First-principles data

r2SCAN+rVV10 gives C7H2Br2FN (P2_1/c, #14) a volume of 14.3 Å³/atom.
r2SCAN+rVV10 gives InSnSeI (P3m1, #156) a volume of 33.1 Å³/atom.
r²SCAN predicts that Y2RhSbO7 (Imma, #74) has a volume of 12.2 Å³/atom.
r²SCAN predicts that TiNbMoAl (F-43m) has a volume of 16.4 Å³/atom.